DFT results

According to rev-vdW-DF2, Au6GaAlH12 (space group R-3m) (at 3 GPa) has a change in volume of -14.54 %.
According to PBEsol, Pb₂Si₃CGe₄ (space group No. 160) (P = 1.5 GPa) has a change in volume of -2.263 %.
According to PBEsol, ordered Sc₀.₅In₀.₅N (space group No. 141) (P = 5 GPa) has a change in volume of -2.416 %.
According to PBEsol, Ni₆Ge₂P (space group No. 189) (P = 6 GPa) has a change in volume of -2.766 %.
According to PBE, LiHTa₂O₆ (space group No. 146) (P = 5 GPa) has a change in volume of -2.846 %.
According to PBE, C14 HfFe₂ (P = 10 GPa) has a change in volume of -5.492 %.
According to PBE, K₅NBr₂ (space group No. 123) (P = 1 GPa) has a change in volume of -7.076 %.
According to r2SCAN+rVV10, Sn3C2Ge (space group P3m1) (at 6 GPa) has a change in volume of -8.402 %.
According to PBEsol, CaMgOS (space group No. 160) (P = 5 GPa) has a change in volume of -5.029 %.
At the PBE level, NaLiAs2F12 (space group R-3m) (at 1.5 GPa) shows a change in volume of -4.716 %.
According to r2SCAN, Cd₃B₂Ge₃C₂ (space group No. 187) (P = 6 GPa) has a change in volume of -5.427 %.
According to PBE, PbAs2Sb2O9 (space group I4/mmm) (at 5 GPa) has a change in volume of -5.167 %.
At the PBEsol level, KLiTa₂O₆ (space group No. 155) (P = 1.5 GPa) shows a change in volume of -1.104 %.
According to PBE, TiWN2 (space group R-3m) (at 1.5 GPa) has a change in volume of -0.470 %.
According to PBEsol, 2H-barium manganite (space group No. 194) (P = 3 GPa) (remark: not the ground state) has a change in volume of -3.016 %.
At the PBEsol level, IrRhCu6 (space group P-6m2) (at 8 GPa) shows a change in volume of -3.612 %.
At the PBEsol level, CdAlInTe₄ (space group No. 82) (P = 3 GPa) shows a change in volume of -7.840 %.
According to PBEsol, hexagonal WO3 (space group P6/mmm) (at 3 GPa) has a change in volume of -1.571 %.
According to rev-vdW-DF2, AgBiNCl (space group No. 160) (P = 1 GPa) has a change in volume of -1.416 %.
At the PBEsol level, Na₂Ba₂H₃F₃ (space group No. 115) (P = 6 GPa) shows a change in volume of -10.17 %.
At the PBEsol level, NbTi₂MoN₄ (space group No. 123) (P = 8 GPa) shows a change in volume of -2.346 %.
According to rev-vdW-DF2, bismuth oxytelluride (space group No. 160) (P = 4 GPa) has a change in volume of -7.133 %.
According to PBEsol, Cu₄TiS₄ (space group No. 121) (P = 10 GPa) has a change in volume of -8.236 %.
According to PBEsol, lanthanum ferrite (space group No. 167) (P = 12 GPa) has a change in volume of -5.681 %.